Computed values

According to PET-OMat-S (machine-learned potential), MgCe6Sn (P4/mmm) has a G$_{Hill}$ of 27.18 GPa, a Hill-averaged Young's modulus of 64.87 GPa, an elastic modulus C$_{11}$ of 59.07 GPa, an elastic modulus C$_{12}$ of 24.07 GPa, an elastic modulus C$_{13}$ of 22.03 GPa and an elastic modulus C$_{33}$ of 63.09 GPa.
At the MACE-MPA-0 (machine-learned potential) level, AlCrIn$_{2}$O$_{6}$ (R3, rhombohedral) shows a G$_{Hill}$ of 84.73 GPa, a Hill-averaged Young's modulus of 220.0 GPa, an elastic modulus C$_{11}$ of 328.6 GPa, an elastic modulus C$_{12}$ of 155.8 GPa, an elastic modulus C$_{13}$ of 110.4 GPa and an elastic modulus C$_{33}$ of 250.9 GPa.
According to revPBE0, Hg$_{3}$Mg$_{2}$CaO$_{6}$ (C2/m, monoclinic) has a G$_{Hill}$ of 27.40 GPa, a Hill-averaged Young's modulus of 74.19 GPa, a maximum zone-centre vibrational frequency of the computational cell of 680.8 cm-1, an E$_{mix}$ (ref. MgHgO$_{2}$ and CaHgO$_{2}$, both R$\bar{3}$m) of 17.00 meV per atom, a Poisson's ratio (Voigt–Reuss–Hill average) of 0.354 and a longitudinal sound velocity v$_{l}$ (polycrystalline) of 4.085 km s⁻¹.
According to PET-OMat-S (machine-learned potential), Cr$_{2}$W$_{3}$ (P4/mmm, tetragonal) has a G$_{Hill}$ of 122.4 GPa, a Hill-averaged Young's modulus of 319.3 GPa, an elastic modulus C$_{11}$ of 465.7 GPa, an elastic modulus C$_{12}$ of 169.1 GPa, an elastic modulus C$_{13}$ of 176.2 GPa and an elastic modulus C$_{33}$ of 469.4 GPa.
At the PET-OMAD-S (machine-learned potential) level, Ga$_{2}$HgTe$_{2}$Se$_{2}$ (P1, triclinic) shows a G$_{Hill}$ of 17.53 GPa, a Hill-averaged Young's modulus of 44.32 GPa, a Poisson's ratio (Voigt–Reuss–Hill average) of 0.264, a longitudinal sound velocity v$_{l}$ (polycrystalline) of 2.946 km s⁻¹, a polycrystalline shear wave velocity of 1.668 km s⁻¹ and a Debye temperature from elastic wave velocities of 181.1 K.
At the SevenNet-l3i5 (machine-learned potential) level, TaNb$_{4}$ZrGe$_{4}$ (P4/m, tetragonal) shows a G$_{Hill}$ of 66.55 GPa, a Hill-averaged Young's modulus of 174.7 GPa, an elastic modulus C$_{11}$ of 229.1 GPa, an elastic modulus C$_{12}$ of 109.7 GPa, an elastic modulus C$_{13}$ of 125.2 GPa and an elastic modulus C$_{33}$ of 222.8 GPa.
According to N12, ZrHfO4 (I41/a) has a G$_{Hill}$ of 64.15 GPa, a Hill-averaged Young's modulus of 173.9 GPa, an elastic modulus C$_{11}$ of 488.1 GPa, an elastic modulus C$_{12}$ of 139.9 GPa, an elastic modulus C$_{13}$ of 71.15 GPa and an elastic modulus C$_{33}$ of 319.2 GPa.
At the PET-OMat-S (machine-learned potential) level, Ga$_{4}$Ba$_{3}$Si$_{2}$ (C2/m, monoclinic) shows a G$_{Hill}$ of 29.48 GPa, a Hill-averaged Young's modulus of 70.75 GPa, a Poisson's ratio (Voigt–Reuss–Hill average) of 0.200, a longitudinal sound velocity v$_{l}$ (polycrystalline) of 4.001 km s⁻¹, a polycrystalline shear wave velocity of 2.450 km s⁻¹ and a Debye temperature from elastic wave velocities of 265.0 K.
According to PBEsol, SnTiBa$_{2}$O$_{6}$ (Fm$\bar{3}$m, cubic) has a G$_{Hill}$ of 103.6 GPa, a Hill-averaged Young's modulus of 257.3 GPa, an E$_{mix}$ (ref. BaTiO$_{3}$ and BaSnO$_{3}$, both P4mm) of -7.581 meV per atom, a Poisson's ratio (Voigt–Reuss–Hill average) of 0.241, a longitudinal sound velocity v$_{l}$ (polycrystalline) of 6.715 km s⁻¹ and a polycrystalline shear wave velocity of 3.920 km s⁻¹.
According to PET-MAD-S 1.6 (machine-learned potential), PbNbF6 (Fm-3m) has a G$_{Hill}$ of 10.98 GPa, a Hill-averaged Young's modulus of 30.83 GPa, an elastic modulus C$_{11}$ of 124.2 GPa, an elastic modulus C$_{12}$ of 18.03 GPa, an elastic modulus C$_{44}$ of 0.32 GPa and a Poisson's ratio (Voigt–Reuss–Hill average) of 0.404.
According to PET-OMat-S (machine-learned potential), Co2Pt3Ni4 (C2/m) has a G$_{Hill}$ of 88.76 GPa, a Hill-averaged Young's modulus of 230.9 GPa, a Poisson's ratio (Voigt–Reuss–Hill average) of 0.301, a longitudinal sound velocity v$_{l}$ (polycrystalline) of 4.753 km s⁻¹, a polycrystalline shear wave velocity of 2.538 km s⁻¹ and a Debye temperature from elastic wave velocities of 363.1 K.
At the PET-OMat-S (machine-learned potential) level, AgSrGe$_{3}$ (I4mm, tetragonal) shows a G$_{Hill}$ of 17.11 GPa, a Hill-averaged Young's modulus of 46.76 GPa, an elastic modulus C$_{11}$ of 70.67 GPa, an elastic modulus C$_{12}$ of 54.30 GPa, an elastic modulus C$_{13}$ of 47.29 GPa and an elastic modulus C$_{33}$ of 85.53 GPa.